Ti3NbC4 in Cmmm
functional: DFT (r2SCAN)
rms displacement along one axis at 0 K (Ti): 0.036 Å
rms displacement along one axis at 0 K (Nb): 0.030 Å
rms displacement along one axis at 0 K (C): 0.050 Å

PdS₂/InSe vdW heterojunction
functional: r2SCAN+rVV10 with HSE06 band edges
electron barrier from the lower sheet into the upper: 0.108 eV

α-KHF2 in I4/mcm, holes
functional: HSE06+SOC
remark: The holes are so heavy that they may hop rather than move in bands, which the calculation assumes
Seebeck coefficient at 900 K (doping 1e+18 per cm³): 935 μV/K
Seebeck coefficient at 900 K (doping 1e+19 per cm³): 736 μV/K
Seebeck coefficient at 900 K (doping 1e+20 per cm³): 538 μV/K
Seebeck coefficient at 900 K (doping 1e+21 per cm³): 339 μV/K

Y₄Al₂S in C2/m
functional: DFT (r2SCAN)
Curie Weiss temperature: 59 K

Fe₂Ni₆Au in C2/m
functional: r2SCAN+SOC
orbital moments (spins along [−0.59 0 1], Fe): 0.052 μB
orbital moments (spins along [−0.59 0 1], Au): 0.034 μB
orbital moments (spins along b, Fe): 0.056 μB

Sn₇GeO₁₆ in Immm, Cl_O center, Wyckoff position 8l (0, 0.19, 0.38), growth limit with the lowest defect formation energy
functional: r2SCAN with HSE06 band edges
remark: further charges may be stable
formation energy with Fermi level in mid gap: 1.04 eV

LaAuSb2 in P4/nmm
functional: r2SCAN+rVV10, Reuss's bound at 300 K
bulk modulus: 69 GPa

barytocalcite BaCa(CO₃)₂, La_Ba center, in the growth environment that most promotes this defect
functional: r2SCAN with HSE06 band edges
formation energy with Fermi level in mid gap: 0.85 eV

La₂RuAuC in P4/mmm, 197Au Mössbauer spectrum
functional: DFT (r2SCAN)
quadrupole splitting (Au): 0.07 mm/s

Fe2OsCl8 in P-1
functional: r2SCAN+U+rVV10
mean Bader charge (Fe): 1.35 e
mean Bader charge (Os): 1.50 e
mean Bader charge (Cl): -0.52 e

tetragonal SrZrO₃ in I4/mcm, Nb_Zr center
functional: r2SCAN with HSE06 band edges
remark: The perfect crystal gains by a distortion that a defect or a carrier set off in another calculation, so it is probably unstable at 0 K, and these numbers are for the undistorted form
transition level above valence band (+1/0): 4.48 eV
transition level below conduction band (+1/0): 0.74 eV
transition level above valence band (0/-1): 4.77 eV
transition level below conduction band (0/-1): 0.46 eV
transition level above valence band (-1/-2): 5.20 eV
transition level below conduction band (-1/-2): 0.03 eV

La₂Zr₃Si₄ in P2₁/c
functional: DFT (r2SCAN)
elastic constant (C25): 1.9 GPa
elastic constant (C35): -2.2 GPa